Simulation summary

monoclinic HfO2 in P21/c, Nb on Hf's site next to Si on Hf's site, charge -2, spin 1/2, about C1 symmetry, nucleus: Nb with 7 O at 2.09 to 2.30 Å, part of the defect and with the most spin / DD-PBE0 on HSE06 geometries (remark: not checked against measurements; may be spin-contaminated) / quadrupole coupling eQVzz/h of ⁹³Nb: -43.4 MHz
monoclinic ZrO$_2$ in P2$_1$/c, niobium-silicon pair (Nb$_{Zr}$–Si$_{Zr}$), charge -1, spin 1, about C1 symmetry, nucleus: Nb with 7 O at 2.15 to 2.30 Å, part of the defect and with the most spin / r2SCAN on HSE06 geometries (remark: not checked against measurements) / quadrupole coupling eQVzz/h of ⁹³Nb: -29.7 MHz
rock-salt MgO, niobium-for-magnesium substitution, charge 0, spin 3/2, about Oh symmetry, nucleus: Nb with 6 O at 2.21 Å, part of the defect and with the most spin / DD-PBE0 on HSE06 geometries (remark: not checked against measurements) / quadrupole coupling eQVzz/h of ⁹³Nb: 0.00 MHz